PBEsol run on a single Ni adatom on monolayer 1T-SnS2 (remark: the same calculation in r2SCAN+rVV10 missed its lab check on metal adatoms) finished: adatom adsorption energy, E_ads = E(slab+atom) − E(slab) − E(atom) = -5.238 eV
RPBE run on a single Bi adatom on Ru(0001), with a full layer of H in fcc hollows (remark: the same calculation in r2SCAN+rVV10 missed its lab check on metal adatoms) finished: adatom adsorption energy, E_ads = E(slab+atom) − E(slab) − E(atom) = -2.273 eV